DFT results

ordered Zr$_{0.2}$Ti$_{0.8}$C in I4/m
functional: DFT (PBE)
net spin moment: 0.0 μB/atom

PdVS$_2$ in P6$_3$/mmc
functional: r2SCAN meta-GGA
net spin moment: 0.0 μB/atom

potassium pyrosulphate in P1
functional: DFT (PBE)
net spin moment: 0.0 μB/atom

Cu2MnAl Heusler alloy in Fm-3m
functional: r2SCAN meta-GGA
net spin moment: 0.9 μB/atom
lab value: saturation moment per atom 1 μB (Heusler)